First-principles data

## LiPrO2 [#14], point defect H_{i}
HSE06 results
remark: 4f levels left out
charge-state transition level (−/+) referenced to the VBM: 3.28 eV
charge-state transition level (−/+) under the CBM: 1.68 eV

## SrCu2GeSe4 [#40], point defect Al_{Ge}
r2SCAN with HSE06 band edges results
charge-state transition level (−/0) referenced to the VBM: 0.09 eV
charge-state transition level (−/0) under the CBM: 1.61 eV